bare Cu(111) surface, bis(N,N'-diisopropylacetamidinato)manganese adsorbed, supercell area of 1.48 nm² / transition-state theory on r2SCAN+rVV10 (remark: crowded by its periodic images; the adsorbed molecule has a nearly broken bond) / Arrhenius parameter Ea of molecular desorption at 250 °C: 2.34 eV / log10 of the attempt frequency for molecular desorption in s⁻¹ at 250 °C: 22.5 / lg(k_des/s⁻¹), molecular desorption, T = 150 °C: -5.4 / lg(k_des/s⁻¹), molecular desorption, T = 250 °C: -0.1 / lg(k_des/s⁻¹), molecular desorption, T = 350 °C: 3.5 / lg(k_des/s⁻¹), molecular desorption, T = 450 °C: 6.1
bare W(110), reaction Mo(NtBu)2(NMe2)2 → Mo(NtBu)(NMe2)2* + NtBu* (Mo(NtBu)2(NMe2)2 = bis(tert-butylimido)bis(dimethylamido)molybdenum) at a full inhibitor layer of aniline (bound by aniline → C6H6N* + ½ H2; 2.7 per nm²), less one molecule per cell,, 1.48 nm² cell / r2SCAN+rVV10 (remark: not checked against measurements) / ΔEr for forming the adsorbed products from the non-interacting reactants: -1.67 eV
α-cristobalite SiO2(101) with 4.9 NH2 per nm², Mo(CO)6 adsorbed, 1.63 nm² cell, gas at 10 Pa / transition-state theory on rev-vdW-DF2//r2SCAN+rVV10 (remark: not checked against measurements; the slab has a lower form; the surface is metastable, as it has a lower form) / base-10 logarithm of the equilibrium fractional coverage of the intact adsorbate at 250 °C, without reactions: -9.9
bare TiN(100), RuO4 adsorbed on a full inhibitor layer of hexafluoroacetylacetone (enol) (bound by Hhfac → C5HO2F6* + ½ H2; 2.8 per nm²), less one molecule per cell,, 1.78 nm² cell, gas at 10 Pa / transition-state theory on optB88-vdW//r2SCAN+rVV10 (remark: not checked against measurements; its electronic state is in doubt; with estimated vibrations) / base-10 logarithm of the equilibrium fractional coverage of the intact adsorbate at 250 °C, without reactions: 0.0
bare Ru(0001), reaction HfCp(NMe2)3 → C11H22HfN3* + H* (by C-H scission; HfCp(NMe2)3 = (cyclopentadienyl)tris(dimethylamido)hafnium) at a full inhibitor layer of 1-octanethiol (bound by OctSH → C8H17S* + ½ H2; 5.7 per nm²), less one molecule per cell,, 1.57 nm² cell / rev-vdW-DF2//r2SCAN+rVV10 (remark: not checked against measurements; from a constrained structure, not a true saddle; the inhibitors move aside, over an unknown barrier; the reference layer relaxed to a lower form) / ΔE‡ relative to the separated reactants: 3.68 eV / activation barrier from the adsorbed state: 4.21 eV / shift of the transition-state energy by the inhibitor, inhibited less uninhibited surface, each at its best site: 6.01 eV
copper native-oxide model Cu2O(100) (5.6 bridging OH nm⁻²) with the O-MoF5* formed by O-H* + MoF6 → O-MoF5* + HF, H2 adsorbed, 10 Pa gas pressure, 1.43 nm² cell / transition-state theory on rev-vdW-DF2//r2SCAN+rVV10 (remark: not checked against measurements; the precursor's own reaction is doubtful) / base-10 logarithm of the equilibrium fractional coverage of the intact adsorbate at 250 °C, without reactions: -7.8
amorphous HfO2 with 6.7×10¹⁴ OH/cm², reaction O-[C3H9Si]* + ZrCl4 → O-ZrCl3* + [C3H9Si]Cl at a full inhibitor layer of (dimethylamino)trimethylsilane (bound by SiMe3(NMe2) + H* → SiC3H9* + C2H7N; 2.5 per nm²), less one molecule per cell,, 10 Pa gas pressure, 1.19 nm² cell / transition-state theory on HSE06-D3(BJ)//r2SCAN+rVV10 (remark: not checked against measurements; one patch of a glass that a learned potential made; with estimated vibrations) / log10 of the net turnover frequency in s⁻¹ at 150 °C, neglecting competing reactions: -15.0 / log10 of the net turnover frequency in s⁻¹ at 250 °C, neglecting competing reactions: -9.7 / log10 of the net turnover frequency in s⁻¹ at 350 °C, neglecting competing reactions: -6.0
amorphous Si3N4 with 4.3 NH2 and 4.3 NH per nm², reaction NH2* + OctPO3H2 → C8H18O3P* + NH3 (OctPO3H2 = octylphosphonic acid), 2.33 nm² cell, gas at 10 Pa / transition-state theory on HSE06-D3(BJ)//r2SCAN+rVV10 (remark: r2SCAN+rVV10 missed its lab check on sticking probabilities; its edge-sharing tetrahedra may be unusually reactive; one patch of a glass that a learned potential made; other bonds change too; the slab has a lower form) / log10 of the net turnover frequency in s⁻¹ at 150 °C, neglecting competing reactions: 1.8 / log10 of the net turnover frequency in s⁻¹ at 250 °C, neglecting competing reactions: 3.6 / log10 of the net turnover frequency in s⁻¹ at 350 °C, neglecting competing reactions: 3.6 / log10 of the net turnover frequency in s⁻¹ at 450 °C, neglecting competing reactions: 2.3